Simulation summary

| Formula | Space group | Case | Method | Remark | Result |
|---|---|---|---|---|---|
| AsGa | - | Zn incorporated on the Ga sublattice, under the most favourable growth conditions for the dopant, Δμ_Zn = -0.22 eV and Δμ_Ga = -0.68 eV relative to the elemental phases | r2SCAN with HSE06 band edges | not checked against measurements | charge-state -1 formation energy (EF at the VB maximum) 0.54 eV; E_form (EF at midgap) -0.14 eV |
| CdI2-type HfS2 | - | O incorporated on the S sublattice, under the most favourable growth conditions for the dopant, Δμ_O = -5 eV and Δμ_S = -1.85 eV relative to the elemental phases | r2SCAN+rVV10 with HSE06 band edges | not checked against measurements | charge-state 0 formation energy (EF at the VB maximum) 0.74 eV; E_form (EF at midgap) 0.74 eV |
| wurtzite CdSe | P63mc | As on Se's site, in the growth that favours it most, with chemical potentials relative to the elements of -0.1 eV for As and -1.26 eV for Se | r2SCAN+rVV10 with HSE06 band edges | not checked against measurements | charge-state +3 formation energy (EF at the VB maximum) 0.98 eV; charge-state +2 formation energy (EF at the VB maximum) 1.15 eV; charge-state 0 formation energy (EF at the VB maximum) 1.19 eV; charge-state -1 formation energy (EF at the VB maximum) 1.82 eV; E_form (EF at midgap) 1.03 eV |
| inverse spinel O4SnZn2 | #91 | Bi incorporated on the Zn sublattice, substitutional on Wyckoff site 4c, surrounded by 4 oxygen atoms at a mean 1.99 Å, atoms taken from and returned to the pure elements | DFT-HSE06 | not converged with the cell's size; not checked against measurements | charge-state +3 formation energy (EF at the VB maximum) -1.24 eV |
| cubic AlAs4In3 | #215 | O interstitial, atomically ordered alloy, growth limit most favourable to defect formation, oxygen chemical potential of -4.8 eV measured from the element | r2SCAN+rVV10 with HSE06 band edges | a lower state may be missing; not checked against measurements | charge-state 0 formation energy (EF at the VB maximum) 2.92 eV; charge-state -2 formation energy (EF at the VB maximum) 5.29 eV; E_form (EF at midgap) 2.92 eV |
| tungstenite (S2W) | #194 | Rh incorporated on the W sublattice, under the most favourable growth conditions for the dopant, Δμ_Rh = -1.17 eV and Δμ_W = -2.15 eV relative to the elemental phases | r2SCAN+rVV10 with HSE06 band edges | a lower state may be missing; the defect may not keep this charge in a larger cell; not checked against measurements | charge-state -3 formation energy (EF at the VB maximum) 7.09 eV |
| sapphire (Al2O3) | - | Ca incorporated on the Al sublattice, under the most favourable growth conditions for the dopant, Δμ_Ca = -5.62 eV and Δμ_Al = -6.62 eV relative to the elemental phases | r2SCAN with HSE06 band edges + a polaron self-interaction correction | not checked against measurements | charge-state 0 formation energy (EF at the VB maximum) 3.70 eV |
| wurtzite InN | P63mc | interstitial B, with chemical potentials relative to the elements of -2.55 eV for B | r2SCAN with HSE06 band edges + a hydrogenic model with r2SCAN's band mass | an unsure finite-size correction; a lower state may be missing; not checked against measurements | charge-state +2 formation energy (EF at the VB maximum) 0.65 eV; charge-state +1 formation energy (EF at the VB maximum) 1.30 eV; charge-state 0 formation energy (EF at the VB maximum) 1.98 eV |
| diamond-cubic Ge | Fd-3m | interstitial Al, in the growth that favours it most, with chemical potentials relative to the elements of 0 eV for Al | r2SCAN with HSE06 band edges | an unsure finite-size correction; a lower state may be missing; not checked against measurements | charge-state +1 formation energy (EF at the VB maximum) 2.71 eV; E_form (EF at midgap) 3.09 eV |
| zinc-blende GaSb | F-43m | interstitial H, in the growth that favours it most, with chemical potentials relative to the elements of -0.71 eV for H | r2SCAN+rVV10 with HSE06 band edges | an unsure finite-size correction; not checked against measurements | charge-state +1 formation energy (EF at the VB maximum) 1.69 eV; charge-state 0 formation energy (EF at the VB maximum) 2.43 eV; charge-state -1 formation energy (EF at the VB maximum) 2.53 eV; E_form (EF at midgap) 2.09 eV |
| rhombohedral GaInO4Zn | #160 | Ir incorporated on the Zn sublattice, under the most favourable growth conditions for the dopant, Δμ_Ir = 0 eV and Δμ_Zn = -1.86 eV relative to the elemental phases | r2SCAN with HSE06 band edges | not checked against measurements | charge-state +2 formation energy (EF at the VB maximum) -1.77 eV; charge-state +1 formation energy (EF at the VB maximum) 0.23 eV; E_form (EF at midgap) 1.26 eV |
| rhombohedral O6Pb2TiZr | #160 | H interstitial, at the chemical-potential limit giving the lowest formation energy, Δμ(H) = -0.71 eV (elemental reference) | r2SCAN with HSE06 band edges | a lower state may be missing; not checked against measurements | charge-state +1 formation energy (EF at the VB maximum) -1.22 eV; charge-state -1 formation energy (EF at the VB maximum) 5.04 eV; E_form (EF at midgap) 0.72 eV |
| triclinic HfO4Zr | #2 | W interstitial, atomically ordered alloy, growth limit most favourable to defect formation, tungsten chemical potential of 0 eV measured from the element | r2SCAN with HSE06 band edges | a lower state may be missing; not checked against measurements | charge-state +3 formation energy (EF at the VB maximum) -4.02 eV; charge-state +2 formation energy (EF at the VB maximum) -1.00 eV; charge-state +1 formation energy (EF at the VB maximum) 2.79 eV; charge-state 0 formation energy (EF at the VB maximum) 6.91 eV; E_form (EF at midgap) 4.05 eV |
| α-N4Si3 | #159 | Ta interstitial, at the chemical-potential limit giving the lowest formation energy, Δμ(Ta) = -0.8 eV (elemental reference) | r2SCAN with HSE06 band edges | a lower state may be missing; not checked against measurements | charge-state +2 formation energy (EF at the VB maximum) 0.57 eV; charge-state +1 formation energy (EF at the VB maximum) 3.35 eV; charge-state 0 formation energy (EF at the VB maximum) 8.25 eV; charge-state -1 formation energy (EF at the VB maximum) 12.78 eV; charge-state -2 formation energy (EF at the VB maximum) 17.93 eV; charge-state -3 formation energy (EF at the VB maximum) 23.58 eV |
| zinc-blende GeSi | F-43m | Mg on Si's site, in the growth that favours it most, with chemical potentials relative to the elements of -0.53 eV for Mg and 0 eV for Si | r2SCAN with HSE06 band edges | not checked against measurements | charge-state 0 formation energy (EF at the VB maximum) 2.52 eV; charge-state -1 formation energy (EF at the VB maximum) 2.87 eV; charge-state -2 formation energy (EF at the VB maximum) 3.43 eV; E_form (EF at midgap) 2.32 eV |
| TeZn | - | Ti incorporated on the Zn sublattice, under the most favourable growth conditions for the dopant, Δμ_Ti = -0.75 eV and Δμ_Zn = -0.08 eV relative to the elemental phases | r2SCAN+rVV10 with HSE06 band edges | not checked against measurements | charge-state +2 formation energy (EF at the VB maximum) 0.10 eV; charge-state +1 formation energy (EF at the VB maximum) 0.28 eV; charge-state 0 formation energy (EF at the VB maximum) 1.07 eV; charge-state -1 formation energy (EF at the VB maximum) 3.39 eV; E_form (EF at midgap) 1.07 eV |
| monoclinic Al3N4Y | #8 | P incorporated on the Al sublattice, ordered alloy, lattice site 2a, coordination shell N ×4 at avg. 1.96 Å, Δμ(P) = 0 eV, Δμ(Al) = 0 eV w.r.t. the pure elements | r2SCAN with HSE06 band edges | an unsure finite-size correction; not checked against measurements | charge-state -4 formation energy (EF at the VB maximum) 17.25 eV |
| monoclinic HfO2 | P21/c | interstitial P, in the growth that favours it most, with chemical potentials relative to the elements of 0 eV for P | r2SCAN with HSE06 band edges | a lower state may be missing; an unsure finite-size correction; not checked against measurements | charge-state +5 formation energy (EF at the VB maximum) -8.89 eV; charge-state +4 formation energy (EF at the VB maximum) -6.48 eV |
| hexagonal CdS | - | Si interstitial, at the chemical-potential limit giving the lowest formation energy, Δμ(Si) = 0 eV (elemental reference) | r2SCAN+rVV10 with HSE06 band edges | a lower state may be missing; not checked against measurements | charge-state +2 formation energy (EF at the VB maximum) -0.01 eV; charge-state +1 formation energy (EF at the VB maximum) 1.71 eV; charge-state 0 formation energy (EF at the VB maximum) 3.50 eV; E_form (EF at midgap) 2.22 eV |
| tetragonal O2Zr | #137 | P incorporated on the O sublattice, under the most favourable growth conditions for the dopant, Δμ_P = -0.14 eV and Δμ_O = -4.09 eV relative to the elemental phases | r2SCAN with HSE06 band edges | an unsure finite-size correction; not checked against measurements | charge-state +7 formation energy (EF at the VB maximum) -20.86 eV; charge-state +5 formation energy (EF at the VB maximum) -13.44 eV; E_form (EF at midgap) -0.88 eV |
| cubic diamond (C) | - | Ca on a lattice site, each chemical potential set to the energy per atom of the pure element | DFT-HSE06 | not converged with the cell's size; not checked against measurements | charge-state -2 formation energy (EF at the VB maximum) 22.94 eV |
| monoclinic Al7BN8 | #8 | C interstitial, chemically ordered alloy, elemental reservoirs (Δμi = 0 for all species) | DFT-HSE06 | a lower state may be missing; not checked against measurements | charge-state -2 formation energy (EF at the VB maximum) 11.39 eV |
| 3C-CSi | #216 | Na interstitial, at the chemical-potential limit giving the lowest formation energy, Δμ(Na) = 0 eV (elemental reference) | r2SCAN with HSE06 band edges | a lower state may be missing; not checked against measurements | charge-state +1 formation energy (EF at the VB maximum) 5.21 eV; E_form (EF at midgap) 6.32 eV |
| hexagonal BN | - | Pb incorporated on the B sublattice, under the most favourable growth conditions for the dopant, Δμ_Pb = 0 eV and Δμ_B = -1.77 eV relative to the elemental phases | r2SCAN+rVV10 with HSE06 band edges | not converged with the cell's size; an unsure finite-size correction; not checked against measurements | charge-state -3 formation energy (EF at the VB maximum) 21.07 eV |